Calculated properties

Within transition-state theory on r²SCAN+rVV10, iodoethane adsorbed on amorphous HfO2 with 6.7×10¹⁴ OH/cm² (surface cell area 1.19 nm²) (remark: not checked against measurements; one patch of a glass that a learned potential made) is found to have a Arrhenius activation energy of molecular desorption (250 °C) of 0.73 eV, a log10 of the prefactor of molecular desorption in s⁻¹ (250 °C) of 16.2, a log10 of the rate constant of molecular desorption in s⁻¹ (150 °C) of 7.5, a log10 of the rate constant of molecular desorption in s⁻¹ (250 °C) of 9.2, a log10 of the rate constant of molecular desorption in s⁻¹ (350 °C) of 10.3 and a log10 of the rate constant of molecular desorption in s⁻¹ (450 °C) of 11.1. Butylamine adsorbed on clean (110) facet of W (surface cell area 1.13 nm²) was studied in transition-state theory on r²SCAN+rVV10, where its Arrhenius activation energy of molecular desorption (250 °C) equals 1.71 eV, its log10 of the prefactor of molecular desorption in s⁻¹ (250 °C) equals 18.1, its log10 of the rate constant of molecular desorption in s⁻¹ (150 °C) equals -2.4, its log10 of the rate constant of molecular desorption in s⁻¹ (250 °C) equals 1.5, its log10 of the rate constant of molecular desorption in s⁻¹ (350 °C) equals 4.2 and its log10 of the rate constant of molecular desorption in s⁻¹ (450 °C) equals 6.1. Within transition-state theory on HSE06-D3(BJ)//r²SCAN+rVV10, H2 adsorbed on amorphous SiO2 (OH density 4.1 nm⁻²) bearing the surface product of Mo(CO)6 → Mo(CO)5* + CO (surface cell area 1.45 nm²) (remark: not checked against measurements; one patch of a glass that a learned potential made; the slab has a lower form) is found to have a Arrhenius activation energy of molecular desorption (250 °C) of 0.01 eV, a log10 of the rate constant of molecular desorption in s⁻¹ (150 °C) of 11.1, a log10 of the rate constant of molecular desorption in s⁻¹ (250 °C) of 11.2, a log10 of the rate constant of molecular desorption in s⁻¹ (350 °C) of 11.2 and a log10 of the rate constant of molecular desorption in s⁻¹ (450 °C) of 11.2. Bis(ethylcyclopentadienyl)ruthenium adsorbed on a full inhibitor layer of benzotriazole (bound by benzotriazole + NH2* → C6H4N3* + NH3; 3.4 per nm²) on non-crystalline Si3N4 with 4.3 surface NH2 and 4.3 surface NH per square nanometer (surface cell area 1.16 nm²) was studied in transition-state theory on HSE06-D3(BJ)//r²SCAN+rVV10 (remark: not checked against measurements; one patch of a glass that a learned potential made; the slab has a lower form; with estimated vibrations), where its Arrhenius activation energy of molecular desorption (250 °C) equals 0.63 eV, its log10 of the rate constant of molecular desorption in s⁻¹ (150 °C) equals 10.7 and its log10 of the rate constant of molecular desorption in s⁻¹ (250 °C) equals 12.2. Within transition-state theory on r²SCAN+rVV10, bis(ethylcyclopentadienyl)ruthenium adsorbed on a full inhibitor layer of 1-hexyne (bound by BuCCH → C6H9* + ½ H2; 5.6 per nm²), less one molecule per cell, on TiN (100), bare (surface cell area 1.78 nm²) (remark: not checked against measurements; its electronic state is in doubt; with estimated vibrations) is found to have a Arrhenius activation energy of molecular desorption (250 °C) of 0.59 eV, a log10 of the prefactor of molecular desorption in s⁻¹ (250 °C) of 18.2, a log10 of the rate constant of molecular desorption in s⁻¹ (150 °C) of 11.2 and a log10 of the rate constant of molecular desorption in s⁻¹ (250 °C) of 12.6. Within transition-state theory on ωB97M-V//r²SCAN+rVV10, MoO2Cl2 adsorbed on a full inhibitor layer of (diethylamino)trimethylsilane (bound by SiMe3(NEt2) + H* → SiC3H9* + C4H11N; 2.7 per nm²), less one molecule per cell, on amorphous Al2O3 with 7.2×10¹⁴ OH/cm² (surface cell area 1.11 nm²) (remark: not checked against measurements; one patch of a glass that a learned potential made; the slab has a lower form; with estimated vibrations) is found to have a Arrhenius activation energy of molecular desorption (400 °C) of 1.25 eV, a log10 of the rate constant of molecular desorption in s⁻¹ (250 °C) of 5.7, a log10 of the rate constant of molecular desorption in s⁻¹ (400 °C) of 8.5 and a log10 of the rate constant of molecular desorption in s⁻¹ (550 °C) of 10.1. Within transition-state theory on r²SCAN+rVV10, (ethylcyclopentadienyl)(pyrrolyl)ruthenium adsorbed on a full inhibitor layer of acetylacetone (enol) (bound by Hacac → C5H7O2* + ½ H2; 2.5 per nm²) on clean (0001) facet of Ru (surface cell area 1.57 nm²) (remark: not checked against measurements; with estimated vibrations) is found to have a Arrhenius activation energy of molecular desorption (250 °C) of 0.82 eV, a log10 of the prefactor of molecular desorption in s⁻¹ (250 °C) of 18.0, a log10 of the rate constant of molecular desorption in s⁻¹ (150 °C) of 8.2, a log10 of the rate constant of molecular desorption in s⁻¹ (250 °C) of 10.1 and a log10 of the rate constant of molecular desorption in s⁻¹ (350 °C) of 11.3.